Calculated properties

NiSi3P4 (I-42m) by a fit to the RPA's screening (on r2SCAN's bands) => screening parameter 1.29 Å⁻¹
orthorhombic AlCdSbTe (Pmn21, no. 31) by a fit to the RPA's screening (on r2SCAN's bands) => screening parameter 1.13 Å⁻¹
SrTi(BO3)2 (R-3) by a fit to the RPA's screening (on r2SCAN's bands) => screening parameter 1.41 Å⁻¹
rhombohedral ZrGa3MgN5 (R3m, no. 160) by a fit to the RPA's screening (on r2SCAN's bands) => screening parameter 1.39 Å⁻¹